{"compound": "ZrRu₂/AlN(101̄0) Schottky junction", "method": "r2SCAN with HSE06 band edges", "remark": "this method failed its lab check", "φ_Bn [eV]": 2.56, "φ_Bp [eV]": 3.04}
{"compound": "Cd(0001) on Ti-ended PbTiO3(100) (tetragonal perovskite structure)", "method": "r2SCAN+rVV10 with HSE06 band edges", "φ_Bn [eV]": 0.55}
{"compound": "P6/mmm LaZn5(10-10) on P-4m2 AlInP2(112) [zincblende (110)]", "method": "r2SCAN+rVV10 with HSE06 band edges", "remark": "this method failed a lab check: a barrier's change between two metals on one substrate", "φ_Bn [eV]": 0.96, "φ_Bp [eV]": 1.23}
{"compound": "B₁₃C₂(011̄2) on top of AlGaN₂(100) [wurtzite (11-20)]", "method": "r2SCAN+rVV10 with HSE06 band edges", "remark": "this method failed a lab check: a barrier's change between two metals on one substrate", "φ_Bn [eV]": 1.85, "φ_Bp [eV]": 2.53}